formula	space group	method	ε′(633 nm)	Im(ε) at 633 nm
ScMgRhIr	F-43m	DFT (r2SCAN)	-6.2	15
V4GaAl	P4/mmm	DFT (r2SCAN)	11	23
Ni9Ba2B6	No. 167	DFT (r2SCAN)	0.05	17
LaMn2Al2C	P4/mmm	DFT (r2SCAN)	-1.6	18
Mg2Ag5Sn2	Amm2	DFT (r2SCAN)	-17	24
Al5Ga	No. 164	DFT (r2SCAN)	-57	31
AlZnAu4Sc2	No. 166	DFT (r2SCAN)	-8.7	8.2
Ti3Ru2	P4/mmm	DFT (r2SCAN)	18	34